- YMgCu10 (space group Pmmm), (011) surface: r²SCAN surface formation energy 1.5 J/m^2